aqueous [BOF2(OH)]²⁻, tetrahedral, singlet
functional: ωB97M-V/SMD//B3LYP-D4 with no outer waters
intrinsic atomic orbital charge on B: 0.90 e
mean intrinsic atomic orbital charge per F ligand: -0.61 e
intrinsic atomic orbital charge on the hydroxide ligand: -0.51 e
intrinsic atomic orbital charge on the oxo ligand: -1.18 e
intrinsic atomic orbital charge on the most positive H: 0.376 e